Crystal; Space group; System; Theory; Remark; Result
a-GeS2; -; one CO2 molecule, at the bottleneck of one simulation cell, centered 2.52 Å from the nearest atom of the unperturbed glass, shortest guest–host contact O···S 2.88 Å; r2SCAN+rVV10; "not checked against measurements; a learned potential made the glass; the barrier is only a lower bound for its path"; "Ea for permeation (highest transition state on the easiest route through the glass vs. the free gas) 0.36 eV; migration energy Em (deepest site to the peak of the lowest-barrier path across the glass) 0.79 eV; ZPE correction to the permeation barrier 0.03 eV"
protolytic elimination of HCl from MoOCl4 + PH3 to form MoO(PH2)Cl3 in the gas phase; -; -; ωB97M-V//ωB97X-D3(BJ); -; "κ_Eckart (highest TS, 100 °C) 2; κ_Eckart (highest TS, 200 °C) 1.5; κ_Eckart (highest TS, 300 °C) 1.3; κ_Eckart (highest TS, 400 °C) 1.2"
amorphous In2O3; -; "O atom (of a hydroxyl; neighbours In at 2.17 Å (which has 4 O), In at 2.19 Å (6 O); H at 0.975 Å; 0.97 Å from the defect) at interstitial H (charge -1; as a hydroxyl; nearest metals In at 2.5 Å, In at 2.6 Å, In at 2.7 Å, In at 2.9 Å and In at 3.0 Å)"; LAK ΔSCF on r2SCAN geometries; "a learned potential made the glass; it may ionize in a larger cell; metals trap two of the electrons, and in HSE06 such forms are almost never as stable as charge +1; without the cell's charged background, about 0.2 eV higher per unit of positive charge"; O 1s BE shift vs. mean O BE of the defect-free film 1.53 eV
α-cristobalite SiO2(101) with 4.9 single Si-OH groups per nm²; -; "reaction O-SiHCl2* + O3 → O-SiCl2(OOOH)* (oxidant's insertion; following O-H* + SiHCl3 → O-SiHCl2* + HCl; the grafted Si is bonded to one O of the surface), 1.63 nm² supercell"; transition-state theory on rev-vdW-DF2//r2SCAN+rVV10; "not checked against measurements; its electronic state is in doubt; one determinant describes ozone poorly"; "log10 k (s⁻¹) for barrier crossing from the adsorbed state, 300 °C 9.3; log10 k (s⁻¹) for barrier crossing from the adsorbed state, 400 °C 9.7"
gaseous MoCl5(OSiMe3)⁻; -; doublet, anion of: pentachloro(trimethylsiloxo)molybdenum; ωB97X-D3(BJ); -; "highest chlorine atomic spin population (Hirshfeld) 0.06; Hirshfeld group spin population of OSi(CH3)3 -0.02"
MgZnSe2; P-4m2; N on Se's site, an ordered alloy; HSE; "a lower state may be missing; the host's gap may be too narrow; not checked against measurements"; "(+1/-1) defect level above the top of the valence band 0.39 eV; (+1/-1) defect level below the bottom of the conduction band 2.55 eV"
GaN(0001), with three Cl for every four top Ga atoms; -; ligand transfer Cl* + Hacac → acac* + HCl, which hands acac to a top Ga atom (originally bonded to 3 N and 2 Cl), 1.05 nm² cell; r2SCAN+rVV10; "other bonds change too; the polar slab has an unscreened field"; "qTS(Cl) of the reacting atom (Bader) -0.36 e; qTS(H) of the reacting atom (Bader) 0.41 e; qTS(O) of the reacting atom (Bader) -1.27 e"
In_5 on hydroxylated monoclinic HfO2(-111), terminal OH density 2.3 nm⁻², bridging OH density 2.3 nm⁻²; -; most favorable adsorption geometry found, cluster unreacted with the surface; r2SCAN+rVV10; this method missed its lab check; "binding energy per atom relative to isolated adatoms (positive = bound) 0.35 eV; adatom detachment energy (one atom, final state an isolated adatom) 0.76 eV; cohesive energy per atom of the adsorbed cluster, including its bonding to the surface, vs. free atoms (positive = bound) 1.96 eV; fragmentation energy into adsorbed clusters of 3 and 2 atoms 0.88 eV"
thermal ALD of Ni2Al3 on an aluminum-terminated Ni2Al3(10-11) substrate with bis(cyclopentadienyl)nickel as the precursor followed by Al(C2H5)3 as the co-reactant; -; doses: 10 Pa for 2 s then 100 Pa for 10 s, with 5 s purges; a mean-field microkinetic model on rev-vdW-DF2 (worse than guessing on published processes); "this model missed its lab check; the model has no sink for the precursor's carbon, so any that stays limits growth; the cycles deposit an excess of the co-reactant's metal, with solid C favoured; not yet steady"; "net Al gain per ALD cycle at a substrate temperature of 200 °C 1.1 atoms/nm²; net Ni gain per ALD cycle at a substrate temperature of 200 °C 0.00 atoms/nm²"
free-standing (101) slab of nonpolar orthorhombic (Pbcn) Hf0.5Zr0.5O2 with 8 cation layers; -; Miller indices referred to a 4.9 × 5.7 × 5.2 Å cell, alternating Hf and Zr planes, 3 H2O adsorbed per 41 Å² cell on each surface; r2SCAN+rVV10; not checked against measurements; "cation interlayer distance d_1,2, counted from the surface and averaged over the two sides of the slab 1.853 angstrom; cation interlayer distance d_2,3, counted from the surface and averaged over the two sides of the slab 1.768 angstrom; cation interlayer distance d_3,4, counted from the surface and averaged over the two sides of the slab 1.808 angstrom; cation interlayer distance d_4,5, counted from the surface and averaged over the two sides of the slab 1.783 angstrom"
4H-SiC(000-1), with one H on each top C atom, after adsorbing 12.2 H per nm²; -; removal of one surface atom as CH4(g), 0.98 nm² cell; r2SCAN+rVV10; "not checked against measurements; a rebuilt layer, which a real surface needn't reach; an upper bound; on the hexagonally stacked one of this polytype's two terraces"; lowest removal energy found among the sites, with any ligands supplied by the surface 3.75 eV
WF6 on hydroxylated MgO(111) (13.1 μ-OH per nm²); -; coverage 1.09 × 10¹⁴ cm⁻², molecular state; rev-vdW-DF2//r2SCAN+rVV10; "not checked against measurements; at best metastable, as a reacted form is lower in r2SCAN+rVV10; a bond of the surface opens"; adsorbate binding energy Eb (more negative = stronger binding) -1.62 eV